With HSEsol, we obtain for calcium replacing gallium neighboring fluorine replacing oxygen (Ca_Ga–F_O) in monoclinic gallia (ground-state configuration in each charge state) (remark: the supercell may bias an open shell's anisotropy; not checked against measurements) a lowest of the three principal elastic dipole components, charge +1, Fermi level pinned to the VBM (positive = lattice dilation) of 8.1 eV, an intermediate principal value of the force dipole tensor (elastic dipole, positive for dilation of the crystal) in the +1 charge state, EF at the valence band top of 13.2 eV and a largest eigenvalue of the defect force-dipole tensor at charge +1, with the Fermi level at the valence band edge (positive when the defect expands the lattice) of 16.9 eV.

Calculations on silicon replacing zirconium neighboring silicon replacing zirconium (Si_Zr–Si_Zr) in monoclinic zirconium oxide (charge +1, C1 symmetry, atom: the defect's Si with the shorter distance to its nearest O, with 4 O as neighbours) with r²SCAN yield a highest local vibrational mode (LVM) frequency with only this atom allowed to move of 677 1/cm, a second-highest vibrational wavenumber from the single-atom partial Hessian (all other atoms frozen) of 629 1/cm and a single-atom vibrational frequency in the softest direction with all other atoms frozen of 537 1/cm.

Calculations on PH3 on the GaN(0001) surface with three F atoms per four top-layer Ga (molecularly adsorbed at 0.95 per nm²) with rev-vdW-DF2//r2SCAN+rVV10 (remark: not checked against measurements; the slab has an unscreened polarization field; a bond of the surface opens) yield an electronic adsorption energy ΔE_ads, exothermic negative of -1.60 eV.

With r2SCAN+rVV10 on rev-vdW-DF2 geometries, we obtain for an ordered monolayer of the thiol C6H6S (R-SH → RS* + ½ H2, R = phenyl) on Ta-terminated (0001) face of θ-TaN (3.84 molecules per square nanometre, with 2 in the computational cell) (remark: not checked against measurements) a substrate workfunction (WF) before SAM deposition of 5.24 eV.

With r²SCAN, we obtain for calcium replacing yttrium neighboring silicon replacing yttrium (Ca_Y–Si_Y) in cubic yttrium(III) oxide (charge 0, C1 symmetry, local vibrational mode: the 3rd highest of 4, mainly a stretch of O-Si) a fraction of the mode's kinetic energy on an O atom 1.69 Å from the defect's Si (larger fraction of 2 such atoms) of 0.43, a fraction of the mode's kinetic energy localized on the defect's Si atom of 0.38, a fraction of the mode's kinetic energy on an O atom 1.69 Å from the defect's Si (smaller fraction of 2 such atoms) of 0.08, a modal KE fraction (O neighbour, 1.67 Å from defect Si) of 0.02 and a vibration angle of the defect's Si atom from a ⟨110⟩ direction of 22 °.

Calculations on beryllium replacing indium (Be_In) in c-indium sesquioxide (charge +1, spin 1, on the In site with 6 O at a mean 2.19 Å, about C1 symmetry, nucleus: Be with 3 O at 1.59 to 1.66 Å, part of the defect, 2.95 Å from the atom with the most spin) with HSE06 (remark: a lower, rearranged state exists) yield a ⁹Be isotropic hyperfine interaction constant a of 0.47 MHz, a ⁹Be dipolar HFC constant A_dip (A∥ = A_iso + 2A_dip) of 0.19 MHz, a ⁹Be quadrupole coupling constant of 2.01 MHz, an EFG asymmetry parameter η of 0.12, a spin density integrated over the atom's Voronoi cell of -0.005 electrons and a local s-channel spin population (PAW-sphere projection) of -0.001 electrons.

With r²SCAN, we obtain for Rh migration by the interstitial mechanism in Hf (P63/mmc) (remark: not checked against measurements) a formation energy of the highest transition state for Rh migration, referenced to bulk Rh of 1.22 eV.

With r²SCAN, we obtain for an O atom (bonded to 3 Zn; 2.53 Å from the defect) at an O vacancy holding one H (charge -1; as H on metal; the missing O was bonded to 3 Zn; nearest metals Zn at 1.7 Å, Zn at 1.7 Å, Zn at 2.8 Å, Zn at 3.1 Å and In at 3.1 Å) in indium zinc oxide (amorphous, 1 In per 2 Zn) (remark: such values missed their lab check; a learned potential made the glass; it may ionize in a larger cell; metals trap two of the electrons, and in HSE06 such forms are almost never as stable as charge +1; includes a lasting rearrangement of the glass) a ¹⁷O quadrupole coupling constant (C_Q) of 5.25 MHz and an EFG asymmetry parameter η of 0.57.